DFT results

Q: What does PBEsol on rescaled r2SCAN geometries give for a freestanding nanowire (growth direction [001], diameter 0.47 nm) of RhSi [Pnma, orthorhombic] (8 atoms/cell, cell formula Rh4Si4, 300 K, I ∥ wire axis) (remark: not checked against measurements; partly reconstructed from the ideal cut)?
A: The ballistic conductance (Fermi level shifted by -0.2 eV) is 1.83 G₀, the ballistic conductance (Fermi level shifted by -0.1 eV) is 0.554 G₀, the ballistic conductance (Fermi level shifted by +0.1 eV) is 0.587 G₀ and the ballistic conductance (Fermi level shifted by +0.2 eV) is 1.76 G₀.

Task: estimate the PBEsol on rescaled r2SCAN geometries result for a freestanding nanowire (growth direction [001], diameter 0.63 nm) of WSi2 [I4/mmm, tetragonal] (18 atoms/cell, cell formula W6Si12, 300 K, I ∥ wire axis) (remark: not checked against measurements).
Answer: ballistic conductance 3.17 G₀, ballistic conductance per cross-sectional area 0.795 ×10¹⁵ S/m², ratio to the bulk's ballistic conductance per area 5.28 and ratio to the bulk's conductivity (at the same constant relaxation time) 2.53

Task: estimate the DFT (r2SCAN) result for a freestanding nanowire (growth direction [110], diameter 0.57 nm) of IrAl [Pm-3m, cubic] (8 atoms/cell, cell formula Al4Ir4, 300 K, I ∥ wire axis) (remark: not checked against measurements).
Answer: ballistic conductance (Fermi level shifted by -0.2 eV) 2.12 G₀, ballistic conductance (Fermi level shifted by -0.1 eV) 0.691 G₀, ballistic conductance (Fermi level shifted by +0.1 eV) 1.03 G₀ and ballistic conductance (Fermi level shifted by +0.2 eV) 3.46 G₀

Q: What does PBEsol on rescaled r2SCAN geometries give for a freestanding nanowire (growth direction [110], diameter 0.78 nm) of Al3Sc [Pm-3m, cubic] (16 atoms/cell, cell formula Al12Sc4, 300 K, I ∥ wire axis) (remark: not checked against measurements; functionals differ widely on its moments; its moments gain little, and may vanish with more k-points)?
A: The ballistic conductance (Fermi level shifted by -0.2 eV) is 3.05 G₀, the ballistic conductance (Fermi level shifted by -0.1 eV) is 3.18 G₀, the ballistic conductance (Fermi level shifted by +0.1 eV) is 4.96 G₀ and the ballistic conductance (Fermi level shifted by +0.2 eV) is 4.91 G₀.

Q: What does RPBE on rescaled r2SCAN geometries give for a freestanding nanowire (growth direction [10-10], diameter 0.92 nm) of MoP [P-6m2, hexagonal] (26 atoms/cell, cell formula Mo13P13, 300 K, I ∥ wire axis) (remark: not checked against measurements; functionals differ widely on its moments)?
A: The ballistic conductance (Fermi level shifted by -0.2 eV) is 3.27 G₀, the ballistic conductance (Fermi level shifted by -0.1 eV) is 2.77 G₀, the ballistic conductance (Fermi level shifted by +0.1 eV) is 3.23 G₀ and the ballistic conductance (Fermi level shifted by +0.2 eV) is 3.34 G₀.

Q: What does DFT (r2SCAN) give for a freestanding nanowire (growth direction [110], diameter 0.95 nm) of TaAs [I41md, tetragonal] (20 atoms/cell, cell formula Ta10As10, 300 K, I ∥ wire axis) (remark: not checked against measurements; partly reconstructed from the ideal cut)?
A: The ballistic conductance (Fermi level shifted by -0.2 eV) is 2.00 G₀, the ballistic conductance (Fermi level shifted by -0.1 eV) is 2.09 G₀, the ballistic conductance (Fermi level shifted by +0.1 eV) is 1.95 G₀ and the ballistic conductance (Fermi level shifted by +0.2 eV) is 1.59 G₀.

Task: estimate the PBEsol + non-self-consistent spin-orbit coupling on rescaled r2SCAN geometries result for a freestanding nanowire (growth direction [110], diameter 0.58 nm) of MoSi2 [I4/mmm, tetragonal] (9 atoms/cell, cell formula Mo3Si6, 300 K, I ∥ wire axis) (remark: not checked against measurements; partly reconstructed from the ideal cut; gapped, so only thermal carriers conduct and the value is very unsure).
Answer: ballistic conductance 0.0739 G₀, ballistic conductance per cross-sectional area 0.0217 ×10¹⁵ S/m², ratio to the bulk's ballistic conductance per area 0.179 and ratio to the bulk's conductivity (at the same constant relaxation time) 0.0680

Task: estimate the PBEsol + non-self-consistent spin-orbit coupling on rescaled r2SCAN geometries result for a freestanding nanowire (growth direction [10-10], diameter 0.57 nm) of TaN [P-6m2, hexagonal] (12 atoms/cell, cell formula Ta6N6, 300 K, I ∥ wire axis) (remark: not checked against measurements; gapped, so only thermal carriers conduct and the value is very unsure; run without spin, though it may be magnetic).
Answer: ballistic conductance 0.0795 G₀, ballistic conductance per cross-sectional area 0.0245 ×10¹⁵ S/m², ratio to the bulk's ballistic conductance per area 1.29 and ratio to the bulk's conductivity (at the same constant relaxation time) 0.382